compound  symmetry  case  theory  remark  result
BiO$_{2}$  P$\bar{1}$, #2  -  r²SCAN  -  lattice parameter along the a axis 5.164 Å; cell parameter along the b axis 5.605 Å; length of lattice vector c 6.726 Å
InPt$_{2}$Ba$_{2}$ (010)  C2/c, #15  6.2 Å thick  GGA-PBEsol  -  mean density of states in a window of roughly ±0.2 eV centred on E$_{F}$ 0.619 states/eV per atom
Sn7Si5  Pm  neutral Sn vacancy (site 7 of 7), 24-atom cell, Si-rich  GGA-PBEsol  doubtful  E$_{f}$ 2.62 eV
CoY$_{2}$Si$_{2}$  C2/m, #12  -  GGA-PBEsol  -  formation energy from the elements -0.84 eV/atom
Mn3Sn2  R-3m  (10-11) surface, 17.8 Å film  GGA-PBEsol  not the ground state; doubtful: the cells may be in different spin or electronic states, so their differences needn't come from the stated change  surface energy per unit area 1.26 J m⁻²
ZnAu$_{4}$ (10$\bar{1}$1)  R$\bar{3}$m, #166  10.0 Å thick  r2SCAN+SOC  -  E$_{vac}$ − E$_{F}$ 4.84 eV
In$_{8}$TeS$_{2}$Se$_{5}$  -  neutral In-site vacancy (V$_\text{In}$) (site 1 of 8) in a sheet, 32-atom simulation cell  r2SCAN+D3(BJ)-ATM  doubtful  E$_{vac}$ − E$_{F}$ 5.62 eV
SrRuFeO6  P312  (11-20) surface, 10.1 Å film  r²SCAN  -  average nearest-neighbor distance ⟨d$_{NN}$⟩ 1.868 Å; geometric slab thickness excluding atomic radii 10.69 Å; minimum interatomic distance 1.658 Å
HfCo$_{2}$CSi  Cmcm, #63  neutral O in an interstitial position (O$_\text{i}$), 30-atom simulation cell  PBEsol+U  -  mean density of states in a window of roughly ±0.4 eV centred on E$_{F}$ 0.635 states/eV per atom
Cr$_{2}$CeCSi$_{2}$  P4/mmm, #123  neutral Ce-site vacancy (V$_\text{Ce}$), 24-atom simulation cell  HSE  -  mean density of states in a window of roughly ±0.4 eV centred on E$_{F}$ 0.404 states/eV per atom
TlSbTeO6  P312  (11-20) surface, 5.3 Å film  HISS  -  calculated minimum vertical band gap 4.029 eV
TiWSi4  C2/m  (001) surface, 14.1 Å film  GGA-PBEsol  -  calculated electronic band gap 0.00 eV
ZrHf$_{3}$S$_{7}$Te  P3m1, #156  Bi replacing Zr (Bi$_\text{Zr}$), 1 out of 4  r2SCAN+D3(BJ)-ATM  doubtful: it includes the strain energy of another functional's geometry  substitutional energy 4.51 eV
Zr$_{2}$Hf$_{3}$Ge$_{3}$  P6$_{3}$/mcm, #193  As replacing Ge (As$_\text{Ge}$), 1 out of 12  HSE  -  substitutional energy -0.52 eV
ScAsS (100)  P4/nmm, #129  5.5 Å thick  r²SCAN  -  E$_{vac}$ − E$_{F}$ 5.00 eV
Ag$_{2}$SiS$_{3}$ (100)  Cmc2$_{1}$, #36  5.7 Å thick  HLE17  -  electron affinity χ 4.35 eV
Hf2Ta3VC6  C2/m  (100) surface, 14.1 Å film  r²SCAN  -  E$_{vac}$ − E$_{F}$ 3.46 eV
InNaGe  F$\bar{4}$3m, #216  Hg replacing Na (Hg$_\text{Na}$), 1 out of 8  GGA-PBEsol  -  mean density of states in a window of roughly ±0.4 eV centred on E$_{F}$ 0.193 states/eV per atom
Zn$_{5}$CdMg$_{2}$O$_{8}$  P3m1, #156  neutral Cd on the Mg site (Cd$_\text{Mg}$) (site 2 of 2), 48-atom cell, μ$_{i}$ = μ$_{i}$(pure element)  r²SCAN  -  E$_{f}$ 3.55 eV
NiPt$_{2}$Fe$_{3}$ (101)  P4/mmm, #123  10.3 Å thick  r²SCAN  -  E$_{vac}$ − E$_{F}$ 4.45 eV
IrMg$_{2}$Ca  Cmcm, #63  Pb replacing Mg (Pb$_\text{Mg}$), 1 out of 16  r²SCAN  -  mean density of states in a window of roughly ±0.4 eV centred on E$_{F}$ 0.445 states/eV per atom
In$_{2}$BPAs$_{2}$ (100)  Imm2, #44  7.6 Å thick  r²SCAN  -  ionization energy 4.53 eV
Fe$_{3}$Si$_{4}$ (001)  C2/m, #12  4.4 Å thick  GGA-PBEsol  -  magnetic moment per atom 0.51 μB per atom
Sn$_{2}$Mg (100)  C2/m, #12  9.5 Å thick  r²SCAN  -  E$_{vac}$ − E$_{F}$ 4.33 eV
ZnPt$_{6}$W  P4/mmm, #123  -  GGA-PBEsol  -  mean density of states in a window of roughly ±0.4 eV centred on E$_{F}$ 0.571 states/eV per atom
Ba2LaRuO6  R-3  Y substituting for Ba, 1 in 6  GGA-PBEsol  not the ground state  substitutional energy -1.21 eV
RbLiSnCl6  P312  (11-20) surface, 6.5 Å film  HSE12  -  calculated minimum vertical band gap 4.855 eV
La4GePTe2  P2/m  neutral Te-on-P antisite, 32-atom cell, from the pure elements  LDA  doubtful: it includes the strain energy of another functional's geometry  E$_{f}$ -0.39 eV
GaIn$_{3}$ScN$_{5}$ (11$\bar{2}$0)  R3m, #160  3.4 Å thick  rMS-RPBEl  doubtful: it includes the strain energy of another functional's geometry  surface energy per unit area 1.06 J m⁻²
MoWVSe6  Cm  -  vdW-DF-C09  doubtful: it includes the strain energy of another functional's geometry  formation energy from the elements -0.62 eV/atom
AlCuCa (100)  Pnma, #62  3.5 Å thick  GGA-PBEsol  doubtful  mean density of states in a window of roughly ±0.2 eV centred on E$_{F}$ 0.614 states/eV per atom
AlCu$_{3}$Pt$_{4}$  C2/m, #12  -  GGA-PBEsol  doubtful: it relaxed to a cell whose proportions differ from the given one's by over 8%  calculated electronic band gap 0.00 eV